First-principles data

| compound | case | theory | remark | result |
|---|---|---|---|---|
| In-Zn-O in the amorphous phase (In:Zn at. ratio 1:2) | O atom (bonded to 1 In and 3 Zn; 3.16 Å from the defect) at an O vacancy (charge +2; the missing O was bonded to 1 In and 3 Zn; nearest metals Zn at 2.5 Å, In at 2.8 Å, Zn at 2.9 Å, Zn at 3.0 Å and Zn at 3.1 Å) | HSE06 on r²SCAN geometries | such values missed their lab check; a learned potential made the glass | ¹⁷O NMR quadrupolar coupling parameter C_Q 2.09 MHz |
| Ga-Zn-O in the amorphous phase (Ga:Zn at. ratio 1:2) | O atom (bonded to 1 Ga and 3 Zn; 2.60 Å from the defect) at an O vacancy holding one H (charge -1; as H on metal; the missing O was bonded to 4 Zn; nearest metals Zn at 1.8 Å, Zn at 1.8 Å, Zn at 2.0 Å, Zn at 2.2 Å and Ga at 3.1 Å) | LAK on r²SCAN geometries | such values missed their lab check; a learned potential made the glass; it may ionize in a larger cell; metals trap two of the electrons, and in HSE06 such forms are almost never as stable as charge +1 | ¹⁷O NMR quadrupolar coupling parameter C_Q 2.46 MHz |
| non-crystalline In2O3 | O atom (bonded to 4 In; 3.31 Å from the defect) at an O vacancy (charge 0; the missing O was bonded to 4 In; nearest metals In at 1.7 Å, In at 2.0 Å, In at 2.3 Å, In at 2.7 Å and In at 3.4 Å) | LAK on r²SCAN geometries | such values missed their lab check; a learned potential made the glass | ¹⁷O NMR quadrupolar coupling parameter C_Q 2.23 MHz |
| Ga-Zn-O in the amorphous phase (Ga:Zn at. ratio 5:1) | O atom (bonded to 3 Ga; 3.41 Å from the defect) at interstitial H (charge -1; as a hydroxyl; nearest metals Ga at 2.5 Å, Ga at 2.5 Å, Ga at 2.5 Å, Zn at 2.6 Å and Ga at 3.2 Å) | HSE06 on r²SCAN geometries | such values missed their lab check; a learned potential made the glass; metals trap two of the electrons | ¹⁷O NMR quadrupolar coupling parameter C_Q 4.66 MHz |
| Ga-Zn-O in the amorphous phase (Ga:Zn at. ratio 1:1) | O atom (bonded to 2 Ga and 1 Zn at 1.87 to 1.97 Å), quenched, defect-free, sample ID 3 | r²SCAN | such values missed their lab check; a learned potential made the glass | ¹⁷O NMR quadrupolar coupling parameter C_Q 3.96 MHz; quadrupole asymmetry parameter η 0.56 |
| amorphous indium gallium zinc oxide with an atomic ratio of In:Ga:Zn = 1:2:1 | O atom (bonded to 1 In, 1 Ga and 2 Zn; 3.84 Å from the defect) at an O vacancy (charge +2; the missing O was bonded to 1 In and 2 Zn; nearest metals Zn at 2.0 Å, In at 2.0 Å, Zn at 2.1 Å, Ga at 3.5 Å and In at 3.7 Å) | LAK on r²SCAN geometries | such values missed their lab check; a learned potential made the glass; includes a lasting rearrangement of the glass | ¹⁷O NMR quadrupolar coupling parameter C_Q -1.06 MHz |
| amorphous In-Ga-Zn oxide (In:Ga:Zn = 3:2:1) | O atom (bonded to 1 In, 1 Ga and 1 Zn; 3.19 Å from the defect) at an O vacancy (charge 0; the missing O was bonded to 4 In; nearest metals In at 1.7 Å, In at 2.1 Å, In at 2.1 Å, In at 2.3 Å and Ga at 3.3 Å) | r²SCAN | such values missed their lab check; a learned potential made the glass | ¹⁷O NMR quadrupolar coupling parameter C_Q 4.06 MHz; quadrupole asymmetry parameter η 0.43 |
| amorphous In-Ga-Zn oxide (In:Ga:Zn = 1:1:4) | O atom (bonded to 1 Ga and 2 Zn; 3.06 Å from the defect) at an O vacancy with one H 4.2 Å away (charge -1; as H on metal; the missing O was bonded to 4 Zn; the metals nearest to the vacant site are Zn at 1.5 Å, Zn at 1.7 Å, In at 2.1 Å, Zn at 2.7 Å and Zn at 3.3 Å) | r²SCAN | such values missed their lab check; a learned potential made the glass; it may ionize in a larger cell; metals trap two of the electrons, and in HSE06 such forms are almost never as stable as charge +1 | ¹⁷O NMR quadrupolar coupling parameter C_Q 5.07 MHz; quadrupole asymmetry parameter η 0.47 |
| amorphous In-Ga-Zn oxide (In:Ga:Zn = 2:3:1) | O atom (bonded to 2 In and 1 Ga at 1.86 to 2.17 Å), defect-free, quenched sample 7 | r²SCAN | such values missed their lab check; a learned potential made the glass | ¹⁷O NMR quadrupolar coupling parameter C_Q 4.53 MHz; quadrupole asymmetry parameter η 0.69 |
| low-density a-InGaZnO4 model with ρ = 5.53 g·cm⁻³ | O atom (bonded to 1 In and 3 Zn; 3.16 Å from the defect) at interstitial H (charge +1; as a hydroxyl; nearest metals Ga at 2.3 Å, Zn at 2.4 Å, Zn at 2.5 Å, Zn at 2.5 Å and Ga at 2.9 Å) | r²SCAN | such values missed their lab check; a learned potential made the glass | ¹⁷O NMR quadrupolar coupling parameter C_Q 3.24 MHz; quadrupole asymmetry parameter η 0.86 |
| amorphous indium gallium zinc oxide with an atomic ratio of In:Ga:Zn = 5:1:6 | O atom (bonded to 2 In and 1 Zn; 3.95 Å from the defect) at interstitial H (charge -1; as H on metal; nearest metals Zn at 1.7 Å, In at 1.9 Å, Zn at 2.2 Å, Zn at 3.3 Å and Zn at 3.3 Å) | HSE06 on r²SCAN geometries | such values missed their lab check; a learned potential made the glass; usually not the lowest form at this charge | ¹⁷O NMR quadrupolar coupling parameter C_Q 3.33 MHz |
| amorphous indium gallium zinc oxide with an atomic ratio of In:Ga:Zn = 1:3:6 | O atom (bonded to 2 In and 2 Zn; 2.81 Å from the defect) at an O vacancy holding one H (charge +1; as H on metal; the missing O was bonded to 3 In and 1 Zn; nearest metals In at 2.2 Å, In at 2.5 Å, Zn at 2.5 Å, In at 2.5 Å and In at 3.0 Å) | r²SCAN | such values missed their lab check; a learned potential made the glass | ¹⁷O NMR quadrupolar coupling parameter C_Q 3.67 MHz; quadrupole asymmetry parameter η 0.32 |
| In-Ga-O in the amorphous phase (In:Ga at. ratio 1:2) | O atom (bonded to 2 In and 2 Ga; 3.95 Å from the defect) at an O vacancy (charge 0; the missing O was bonded to 2 In and 2 Ga; nearest metals In at 1.8 Å, Ga at 2.1 Å, Ga at 2.1 Å, In at 2.6 Å and Ga at 3.3 Å) | LAK on r²SCAN geometries | such values missed their lab check; a learned potential made the glass | ¹⁷O NMR quadrupolar coupling parameter C_Q -1.59 MHz |
| amorphous In-Ga oxide (In:Ga = 2:1) | O atom (bonded to 2 In and 1 Ga; 3.46 Å from the defect) at an O vacancy with one H 2.8 Å away (charge -1; as H on metal; the missing O was bonded to 2 In and 2 Ga; the metals nearest to the vacant site are In at 1.8 Å, Ga at 1.9 Å, In at 2.2 Å, Ga at 2.5 Å and Ga at 3.6 Å) | HSE06 on r²SCAN geometries | such values missed their lab check; a learned potential made the glass; metals trap two of the electrons, and in HSE06 such forms are almost never as stable as charge +1; includes a lasting rearrangement of the glass | ¹⁷O NMR quadrupolar coupling parameter C_Q 5.99 MHz |
| In-Ga-O in the amorphous phase (In:Ga at. ratio 1:5) | O atom (bonded to 1 In and 3 Ga; 2.67 Å from the defect) at an O vacancy with one H 3.2 Å away (charge -1; as H on metal; the missing O was bonded to 3 Ga; the metals nearest to the vacant site are Ga at 1.6 Å, In at 1.8 Å, Ga at 2.1 Å, Ga at 3.1 Å and Ga at 3.4 Å) | LAK on r²SCAN geometries | such values missed their lab check; a learned potential made the glass; metals trap two of the electrons, and in HSE06 such forms are almost never as stable as charge +1 | ¹⁷O NMR quadrupolar coupling parameter C_Q 2.12 MHz |
| In-Zn-O in the amorphous phase (In:Zn at. ratio 1:1) | O atom (bonded to 3 In and 1 Zn at 2.11 to 2.26 Å), quenched, defect-free, sample ID 7 | r²SCAN | such values missed their lab check; a learned potential made the glass | ¹⁷O NMR quadrupolar coupling parameter C_Q 2.71 MHz; quadrupole asymmetry parameter η 0.76 |
| Ga-Zn-O in the amorphous phase (Ga:Zn at. ratio 1:5) | O atom (bonded to 4 Zn; 2.77 Å from the defect) at an O vacancy (charge 0; the missing O was bonded to 4 Zn; nearest metals Zn at 1.6 Å, Zn at 1.7 Å, Zn at 1.9 Å, Zn at 2.4 Å and Zn at 3.1 Å) | r²SCAN | such values missed their lab check; a learned potential made the glass | ¹⁷O NMR quadrupolar coupling parameter C_Q -2.69 MHz; quadrupole asymmetry parameter η 0.61 |
| In-Zn-O in the amorphous phase (In:Zn at. ratio 1:3) | O atom (bonded to 1 In and 3 Zn; 3.13 Å from the defect) at an O vacancy holding one H (charge -1; as H on metal; the missing O was bonded to 1 In and 3 Zn; nearest metals Zn at 1.5 Å, Zn at 1.9 Å, In at 2.2 Å, Zn at 2.7 Å and Zn at 2.9 Å) | HSE06 on r²SCAN geometries | such values missed their lab check; a learned potential made the glass; it may ionize in a larger cell; metals trap two of the electrons, and in HSE06 such forms are almost never as stable as charge +1; the sign means little, as η is near 1 | ¹⁷O NMR quadrupolar coupling parameter C_Q 2.82 MHz |
| In-Ga-O in the amorphous phase (In:Ga at. ratio 1:1) | O atom (bonded to 2 In and 1 Ga; 3.58 Å from the defect) at an O vacancy (charge +2; the missing O was bonded to 2 In and 1 Ga; nearest metals In at 2.1 Å, In at 2.7 Å, Ga at 3.0 Å, Ga at 3.0 Å and Ga at 3.2 Å) | HSE06 on r²SCAN geometries | such values missed their lab check; a learned potential made the glass; includes a lasting rearrangement of the glass | ¹⁷O NMR quadrupolar coupling parameter C_Q 5.98 MHz |
| amorphous indium gallium zinc oxide with an atomic ratio of In:Ga:Zn = 4:1:1 | O atom (bonded to 4 In and 1 Zn; 3.24 Å from the defect) at an O vacancy holding one H (charge -1; as H on metal; the missing O was bonded to 4 In; nearest metals In at 1.9 Å, In at 1.9 Å, In at 2.2 Å, In at 2.7 Å and In at 3.9 Å) | r²SCAN | such values missed their lab check; a learned potential made the glass; it may ionize in a larger cell; metals trap two of the electrons, and in HSE06 such forms are almost never as stable as charge +1 | ¹⁷O NMR quadrupolar coupling parameter C_Q 1.26 MHz; quadrupole asymmetry parameter η 0.78 |
| amorphous indium gallium zinc oxide with an atomic ratio of In:Ga:Zn = 1:4:1 | O atom (bonded to 2 In and 1 Ga at 1.85 to 2.14 Å), quenched, defect-free, sample ID 5 | HSE06 on r²SCAN geometries | such values missed their lab check; a learned potential made the glass; the sign means little, as η is near 1 | ¹⁷O NMR quadrupolar coupling parameter C_Q 5.53 MHz |
| amorphous In-Zn oxide (In:Zn = 5:1) | O atom (bonded to 3 In and 1 Zn; 2.75 Å from the defect) at an O vacancy (charge +2; the missing O was bonded to 2 In and 1 Zn; nearest metals Zn at 2.3 Å, In at 2.3 Å, In at 2.5 Å, Zn at 3.0 Å and Zn at 3.1 Å) | r²SCAN | such values missed their lab check; a learned potential made the glass | ¹⁷O NMR quadrupolar coupling parameter C_Q 2.58 MHz; quadrupole asymmetry parameter η 0.86 |
| amorphous indium gallium zinc oxide with an atomic ratio of In:Ga:Zn = 2:1:1 | O atom (bonded to 1 In and 2 Ga; 3.47 Å from the defect) at an O vacancy with one H 3.7 Å away (charge -1; as H on metal; the missing O was bonded to 1 In, 1 Ga and 1 Zn; the metals nearest to the vacant site are In at 2.2 Å, In at 2.6 Å, Ga at 3.3 Å, Zn at 3.6 Å and Ga at 3.8 Å) | r²SCAN | such values missed their lab check; a learned potential made the glass; it may ionize in a larger cell; metals trap two of the electrons, and in HSE06 such forms are almost never as stable as charge +1; includes a lasting rearrangement of the glass | ¹⁷O NMR quadrupolar coupling parameter C_Q 5.95 MHz; quadrupole asymmetry parameter η 0.59 |
| amorphous In-Ga oxide (In:Ga = 3:1) | O atom (bonded to 4 In at 2.13 to 2.31 Å), defect-free, quenched sample 5 | r²SCAN | such values missed their lab check; a learned potential made the glass | ¹⁷O NMR quadrupolar coupling parameter C_Q 2.04 MHz; quadrupole asymmetry parameter η 0.81 |